HSE06 on r²SCAN geometries run on amorphous In-Ga-Zn-O (In:Ga:Zn = 1:2:1), Ga atom (bonded to 4 O at 1.79 to 1.91 Å) (the lower in coupling of 2 such), defect-free, quenched sample 4 (remark: such values missed their lab check; a learned potential made the glass; the sign means little, as η is near 1) finished: quadrupole coupling C_Q of ⁷¹Ga = -29.3 MHz
scalar-relativistic r²SCAN run on isolated neutral Ti–Br atom pair, lowest electronic state found, spin-unrestricted finished: expectation value of S² (0.25 Å apart) = 0.75, expectation value of S² (0.3 Å apart) = 0.76, expectation value of S² (0.35 Å apart) = 0.76, expectation value of S² (0.4 Å apart) = 0.75, expectation value of S² (0.45 Å apart) = 0.75, expectation value of S² (0.5 Å apart) = 0.75
transition-state theory on rev-vdW-DF2//r²SCAN+rVV10 run on amorphous Si3N4 with 4.3 NH2 and 4.3 NH per nm², reaction Ru(PhEt)(Et-chd) → Ru(PhEt)* + Et-chd (Ru(PhEt)(Et-chd) = (1-ethyl-1,4-cyclohexadiene)(ethylbenzene)ruthenium) at a full inhibitor layer of acetylacetone (enol) (bound by Hacac + NH2* → C5H7O2* + NH3; 3.4 per nm²), less one molecule per cell,, 1.16 nm² cell, gas at 10 Pa (remark: not checked against measurements; from a constrained structure, not a true saddle; its edge-sharing tetrahedra may be unusually reactive; one patch of a glass that a learned potential made; the slab has a lower form; with estimated vibrations) finished: log10 of the rate constant of the reaction from the adsorbed state in s⁻¹ (250 °C) = 5.6
r²SCAN+rVV10 run on indium-doped wurtzite GaN (8.33% of cation sites), (0001) film at -1% biaxial strain, one quasi-random Ga44In4N48 cell finished: effective coordination number of Ga = 4.0, mean bond length of Ga = 1.939 Å, effective coordination number of In = 4.0, mean bond length of In = 2.103 Å, effective coordination number of N = 3.9, mean bond length of N = 1.947 Å
r2SCAN run on RuAl (space group Pm-3m), ruthenium-site titanium (Ti_Ru) (remark: not checked against measurements) finished: solution energy (against bulk Ti and bulk Ru) = -0.04 eV
PBEsol (partly with r²SCAN force constants) + T-matrix run on cubic diamond (C), magnesium at an interstitial site (Mg_i), charge +2 (remark: not checked against measurements; from a small supercell, whose images affect the defect strongly) finished: resonant phonon-scattering frequency = 10 THz
RPBE + transition-state theory with r²SCAN vibrations run on Ni5Al3 (space group Cmmm), missing aluminum atom (v_Al), with the a axis shorter than b (remark: the same calculation in r2SCAN missed its lab check on diffusion in compounds) finished: log10 of the defect's own diffusion coefficient in cm²/s at 300 °C (along c) = -12.4
ωB97X-D3(BJ) run on gaseous Pt(CO)2(CNMe)⁺, doublet, cation of: dicarbonyl(methyl isocyanide)platinum finished: shortest Pt-C distance (center to ligand) = 1.970 Å, longest Pt-C distance (center to ligand) = 2.018 Å, smallest C-Pt-C angle = 98 degrees, largest C-Pt-C angle = 164 degrees
PBEsol run on gallium-doped wurtzite Al0.75Sc0.25N (8.33% of cation sites), (0001) film at +1% biaxial strain, one quasi-random Al32Sc12Ga4N48 cell (remark: the same calculation in r2SCAN+rVV10 missed its lab check) finished: electromechanical coupling kt² = 20.8 %
LC-ωPBE-D3(BJ)/SMD//B3LYP-D4 with no outer waters run on reaction [Si(OH)4] + C4H6O5 ⇌ [Si(C4H4O5)(OH)2(H2O)] + H2O in aqueous solution, ligand, in any protonation state: L-malate (remark: not checked against measurements, and ωB97M-V/SMD's mean absolute error on binding constants is 8.1 log units) finished: log10 of the equilibrium constant at 25 °C = -4.0
transition-state theory with Eckart tunneling on PBE0-D3(BJ)//ωB97X-D3(BJ) run on gas-phase reaction Si(CH3)2(N(CH3)2)2 + cyclo[OSiH2OSiH2OSiH2] → Si(CH3)2(N(CH3)2)(OSiH2OSiH2OSiH2N(CH3)2), second reactant: a molecular model of a siloxane ring of three Si; surface modeled: silica (remark: not checked against measurements) finished: log10 of the rate constant in cm³ molecule⁻¹ s⁻¹ (100 °C, high-pressure limit) = -25.7, log10 of the rate constant in cm³ molecule⁻¹ s⁻¹ (200 °C, high-pressure limit) = -23.9, log10 of the rate constant in cm³ molecule⁻¹ s⁻¹ (300 °C, high-pressure limit) = -22.8, log10 of the rate constant in cm³ molecule⁻¹ s⁻¹ (400 °C, high-pressure limit) = -21.9
RPBE ΔSCF on r²SCAN+rVV10 geometries run on O(2×1)/Mo(110) with threefold-hollow adsorption at θ_O = 0.5, F atom (in F3Si; bonded to Si; one of 3 alike) of reacted SiF4 (split into F3Si (on O) and F (on Mo)), coverage 0.89 per nm² (remark: not checked against measurements; other products may be lower) finished: core-level F 1s binding-energy shift (relative to F bonded to Si in gaseous SiF4, after adding the adsorbate-free surface's work function) = -2.27 eV
HSE06 ΔSCF on r²SCAN+rVV10 geometries run on Si(100)-p(2×2) (clean, buckled dimers), N atom (in C9H17HfN2; bonded to 2 C and Hf, and to Si of the surface) of the adsorbed product of the step HfCp(NMe2)3 → Hf(C5H5)(NMe2)2* + NMe2*, coverage 0.85 per nm² (remark: not checked against measurements; the product may have lower forms) finished: core-level N 1s binding-energy shift (relative to N bonded to 2 C and Hf in gaseous HfCp(NMe2)3) = 1.53 eV
PBEsol ΔSCF on r²SCAN+rVV10 geometries run on Ru(0001) surface with a 1/4 ML p(2×2) oxygen adlayer in hcp hollow sites, C atom (in C3H9Si; bonded to 3 H and Si; one of 3 alike) of reacted SiMe3Cl (split into C3H9Si (on O) and Cl (on Ru)), coverage 0.99 per nm² (remark: its lab check passed, but had no case like this; other products may be lower) finished: core-level C 1s binding energy (from the Fermi level, calibrated to one measured line) = 283.85 eV
r2SCAN run on amorphous Ga-Zn oxide (Ga:Zn = 2:1), O atom (bonded to 3 Ga; 3.15 Å from the defect) at an O vacancy (charge +2; the missing O was bonded to 3 Ga; nearest metals Ga at 2.2 Å, Ga at 2.2 Å, Ga at 2.8 Å, Ga at 3.3 Å and Zn at 3.4 Å) (remark: such values missed their lab check; a learned potential made the glass; includes a lasting rearrangement of the glass; the sign means little, as η is near 1) finished: quadrupole coupling C_Q of ¹⁷O = 4.66 MHz, field-gradient asymmetry η = 0.90
RPBE run on Al substituting for Si at the coincidence interface of Si-terminated CoSi2(111) with β-Si3N4(0001), one solute atom per 0.49 nm², matched at 4:1 surface cells, rotated by 0°, Si3N4 strained by -1.2% and -1.2% (remark: the same calculation in r2SCAN missed its lab check; an idealized interface, with no sites tried inside the Si3N4; the fracture surfaces are metastable) finished: Rice-Wang change in the work of separation per solute atom (negative if embrittling) (solute on the CoSi2 fracture surface) = 0.21 eV
BEEF-vdW on rescaled rev-vdW-DF2 geometries run on indium incorporated substitutionally at one site in the highest atomic plane of the stepped rhodium (211) surface (remark: the same calculation in rev-vdW-DF2 missed its lab check on pure metals) finished: substitution energy (In taken from gaseous InH3 minus 3/2 H2, Rh returned to solid Rh) = -3.90 eV, segregation energy (from the like site 4.5 Å deep, negative if this site is favored) = -1.73 eV
PBE0-D3(BJ) on r²SCAN+rVV10 geometries run on amorphous sp²-bonded BN, reaction B-N + NH3 → B-NH2 + H-N of one molecule with one B-N bond, at one 1.5 Å bond picked as typical, with the attacked B bonded to 3 N, and the leaving N to 3 B at angles of 114° and 115° to the bond (remark: the same calculation in r2SCAN+rVV10 missed its lab check on reaction energies; the glass is a bond-switching model; other bonds change too) finished: reaction energy (from the free gas and the empty glass, negative if favourable) = -0.89 eV
HSE06 run on baddeleyite-type HfO2, hafnium-site yttrium (Y_Hf), net spin 1 μB at charge 0 and 0 μB at charge -1 (remark: the same atoms are lower as another defect; such values missed their lab check) finished: effective phonon energy (charge 0, along the 0/-1 configuration coordinate) = 24 meV, relaxation energy (charge -1, from the geometry of charge 0) = 1.27 eV, Huang Rhys factor (charge -1, from the geometry of charge 0) = 39, effective phonon energy (charge -1, along the 0/-1 configuration coordinate) = 28 meV, emission width at 0 K (electron capture at charge 0) = 0.54 eV
PBEsol run on hexagonal wurtzite GaN with a cation-site Be fraction of 4.17% and an anion-site O fraction of 4.17%, stress-free, one quasi-random Ga46Be2N46O2 cell (remark: not checked against measurements) finished: lattice constant a = 3.170 Å, lattice constant c = 5.159 Å
PBEsol run on 6-atom ruthenium cluster on the α-cristobalite SiO2(101) surface functionalized with 4.9 NH2 groups per nm², lowest form found, unreacted with the surface (remark: the same calculation in r2SCAN+rVV10 missed its lab check; may include a change of the surface itself; the surface is metastable, as it has a lower form) finished: energy per atom relative to the bulk metal = 3.01 eV, binding energy per atom against free atoms (positive if bound) = 4.76 eV, energy to split into adsorbed clusters of 4 and 2 atoms = 4.87 eV
r²SCAN ΔSCF run on a-InGaZnO4 model prepared by cooling at 3 K/ps, defect-free, quenched sample 5 (remark: such values missed their lab check; a learned potential made the glass) finished: change in the mean binding-energy difference O 1s less In 3d (relative to crystalline In2O3) = 0.18 eV, change in the mean binding-energy difference O 1s less Ga 2p (relative to crystalline β-Ga2O3) = -0.25 eV, change in the mean binding-energy difference O 1s less Zn 2p (relative to crystalline ZnO) = -0.17 eV
transition-state theory on CCSD(T)//PBE0-D3(BJ) run on the gas-phase reaction ZnMe(NiPr2) → ZnHMe + iPrN=CMe2 (remark: not checked against measurements) finished: log10 of the high-pressure rate constant in s⁻¹ (200 °C) = -5.1, log10 of the high-pressure rate constant in s⁻¹ (300 °C) = -1.9, log10 of the high-pressure rate constant in s⁻¹ (400 °C) = 0.4
HSE06 (partly with r²SCAN force constants) + T-matrix and Boltzmann transport run on 3C-SiC, Si vacancy, charge +2, no free-carrier scattering (remark: the same calculation in r2SCAN missed its lab check on dopants that give free carriers; the defect's scattering is probably a little low; may not be converged in the phonon mesh; the change in the bonds probably reaches beyond the atoms calculated; rough, as its electronic state depends on the k-points; a lower structure may have been missed; this charge state may not be the stable one) finished: threshold defect concentration (lowering the lattice thermal conductivity at 300 K by 10%) = 2.6e+18 cm⁻³, threshold defect concentration (lowering the lattice thermal conductivity at 300 K by 50%) = 3.6e+19 cm⁻³